Calculated properties

crystal & space group & method & incompressibility [GPa] \\
\hline
Cu$_{15}$O$_{8}$ & R$\bar{3}$m & DFT (r2SCAN) & 80 \\
AlCl3 & I4132 & DFT (r2SCAN) & 19 \\
PF$_{3}$ & Pnma & r2SCAN+rVV10 & 7 \\
Co3TiO8 & P21/c & DFT (r2SCAN) & 241 \\
SrZr$_{2}$N$_{3}$ & P$\bar{3}$m1 & DFT (r2SCAN) & 189 \\
Na$_{6}$ZnO$_{4}$ & P6$_{3}$mc & DFT (r2SCAN) & 62 \\
Zn$_{2}$HfTiN$_{4}$ & Pc & DFT-PBEsol & 193 \\
PdAu & I41/amd & DFT (r2SCAN) & 169 \\
CsRb$_{2}$TlNd$_{4}$Te$_{8}$ & C2/m & r2SCAN+rVV10 & 31 \\
W$_{3}$MoAl$_{4}$B$_{4}$ & Pmm2 & DFT (r2SCAN) & 240 \\
SrGa$_{2}$Si$_{2}$As$_{2}$ & R$\bar{3}$m & r2SCAN+rVV10 & 70 \\
Li$_{2}$ZnTiO$_{4}$ & I$\bar{4}$2m & r2SCAN+U & 93 \\
ScAlN$_{2}$ & P3m1 & DFT (r2SCAN) & 186 \\
MgGeAs$_{2}$ & Pna2$_{1}$ & DFT (r2SCAN) & 59 \\
Pt$_{2}$VO$_{6}$ & C2/m & r2SCAN+U & 185 \\
Lu$_{2}$Ir$_{5}$InB$_{2}$ & Cmmm & DFT (r2SCAN) & 201 \\